First-principles data

Compound & Space group & System & Theory & Remark & Specific surface energy [J/m²] \\
\hline
Cu$_2$GeHgSe$_2$Te$_2$ & Fmm2 & (110)-oriented surface, slab thickness = 14.9 Å & DFT (r2SCAN) & - & 0.43 \\
niobium ruthenium silicide (NbRu$_5$Si$_4$) & P4/mmm & (110)-oriented surface, slab thickness = 4.1 Å & DFT (r2SCAN) & - & 2.12 \\
Y-Ag-Al compound YAgAl & P$\bar{6}$2m & (10$\bar{1}$0)-oriented surface, slab thickness = 18.6 Å & vdW-DF3-opt2 & doubtful: it includes the strain energy of another functional's geometry & 1.44 \\
chromium zirconium sulfide (Cr$_2$ZrS$_4$) & C2/m & (001)-oriented surface, slab thickness = 10.8 Å & DFT (LDA) & doubtful: it includes the strain energy of another functional's geometry & 0.59 \\
Zr-Fe-Cu compound Zr$_3$FeCu & C2/m & (110)-oriented surface, slab thickness = 9.1 Å & DFT-PBEsol & - & 2.04 \\
hafnium arsenide (HfAs) & Cmcm & (001)-oriented surface, slab thickness = 10.9 Å & DFT-PBEsol & - & 2.01 \\
BiGaO3 & Pcca & (001) surface, 5.0 Å film & r2SCAN+SOC & doubtful: it includes the strain energy of another functional's geometry & 0.97 \\
TiTa6Nb2 & P-3m1 & (11-20) surface, 9.2 Å film & DFT-PBEsol & - & 2.46 \\
PuRu & Pm-3m & (110) surface, 7.0 Å film & DFT (LDA) & doubtful: it includes the strain energy of another functional's geometry & 1.48 \\
Zr2Pt2AlBi & I-42d & (110) surface, 11.2 Å film & WC & doubtful: it includes the strain energy of another functional's geometry & 1.75 \\
TiNiSi-type CoGeMn & - & (010)-oriented surface, slab thickness = 3.7 Å & DFT-PBEsol & - & 2.01 \\
Sc-Co compound Sc$_5$Co$_2$ & C2/c & (001)-oriented surface, slab thickness = 12.6 Å & DFT-PBEsol & - & 1.52 \\
yttrium zirconium germanide (YZrGe) & P4/nmm & (100)-oriented surface, slab thickness = 12.4 Å & vdW-DF-cx & doubtful: it includes the strain energy of another functional's geometry & 1.82 \\
strontium copper germanide (SrCu$_3$Ge$_2$) & C2/m & (110)-oriented surface, slab thickness = 3.9 Å & WC & doubtful: it includes the strain energy of another functional's geometry & 1.34 \\
ordered Ba$_{0.5}$Sr$_{1.5}$Zn & C2/m & (110)-oriented surface, slab thickness = 8.6 Å & DFT (r2SCAN) & - & 0.51 \\
CuAlSe2 & R3m & (11-20) surface, 7.9 Å film & DFT (r2SCAN) & - & 0.28 \\
Ir-Cu-Zn compound Ir$_2$CuZn & P4mm & (110)-oriented surface, slab thickness = 5.7 Å & DFT-PBEsol & - & 2.52 \\
La-Cu-Zn compound La$_5$Cu$_4$Zn & P4/mmm & (110)-oriented surface, slab thickness = 7.6 Å & r2SCAN+D4 & doubtful: it includes the strain energy of another functional's geometry & 0.97 \\
scandium telluride (Sc$_2$Te$_3$) & R$\bar{3}$ & (11$\bar{2}$0)-oriented surface, slab thickness = 10.6 Å & DFT (r2SCAN) & - & 0.56 \\
Ba2MgAu6Si & R-3m & (10-10) surface, 7.8 Å film & DFT-PBEsol & - & 0.72 \\
Sc-Co-Pd-Al compound ScCoPdAl & F$\bar{4}$3m & (110)-oriented surface, slab thickness = 4.3 Å & SevenNet-l3i5 (machine-learned potential) & - & 1.26 \\
Pt-Ag compound Pt$_8$Ag & P$\bar{3}$1m & (0001)-oriented surface, slab thickness = 13.6 Å & rVV10 & doubtful: it includes the strain energy of another functional's geometry & 1.53 \\
Ru-Cu-Ga compound RuCuGa$_2$ & P4/mmm & (110)-oriented surface, slab thickness = 6.6 Å & SevenNet-l3i5 (machine-learned potential) & - & 1.10 \\
Pd5Se & C2/m & (010) surface, 6.5 Å film & DFT (LDA) & doubtful: it includes the strain energy of another functional's geometry & 1.53 \\
Ca-Mg-Au compound CaMgAu$_2$ & P4/mmm & (110)-oriented surface, slab thickness = 4.8 Å & r2SCAN+SOC & doubtful: it includes the strain energy of another functional's geometry & 0.75 \\
Cd2SeTe & Pmc21 & (010) surface, 7.7 Å film & DFT (r2SCAN) & - & 0.25 \\
lithium oxide (Li$_2$O) & Fm$\bar{3}$m & (110)-oriented surface, slab thickness = 14.6 Å & MACE-MPA-0 (machine-learned potential) & - & 0.86 \\
Ru-Ga-Al compound Ru$_3$Ga$_2$Al & Cmmm & (010)-oriented surface, slab thickness = 12.7 Å & hybrid DFT (HSE06) & doubtful: it includes the strain energy of another functional's geometry & 1.99 \\
HfTi4N5 & I4/mmm & (110) surface, 8.6 Å film & TM & doubtful: it includes the strain energy of another functional's geometry & 1.68 \\
hafnium zirconium tungsten carbide (HfZrW$_2$C$_4$) & C2/m & (010)-oriented surface, slab thickness = 4.7 Å & hybrid DFT (HSE06) & doubtful: it includes the strain energy of another functional's geometry & 3.21 \\
Zr-Bi compound Zr$_8$Bi & I4/mmm & (001)-oriented surface, slab thickness = 8.4 Å & hybrid DFT (HSE06) & doubtful: it includes the strain energy of another functional's geometry & 1.50 \\
iron arsenide (Fe$_3$As) & P6$_3$/mmc & (10$\bar{1}$0)-oriented surface, slab thickness = 13.0 Å & PBEsol+SOC & - & 1.14 \\